Simulation summary

formula, space group, case, functional, result
ordered Mg0.5Zn0.5S0.25Te0.75, Pm, -, DFT (PBE), calculated band gap 0.8 eV
In2NTe, R-3m, -, r2SCAN meta-GGA, calculated band gap 0.0 eV
CrS2, P-3m1, -2.4% uniaxial strain along [1-100], rev-vdW-DF2, lattice constant a 3.254 Å; lattice constant c 5.339 Å; density 3.878 g/cm³; mean distance to the nearest neighbour 2.323 Å; shortest distance from Cr to its first shell of neighbours 2.323 Å; longest distance from Cr to its first shell of neighbours 2.338 Å
CoNi3Si8, Cmmm, ε_biax = -0.5% in the (001) plane, MACE-MPA-0 (machine-learned potential), "energy relative to the unstrained cell 0.569 meV/atom; mean in-plane stress, positive in tension -1.382 GPa"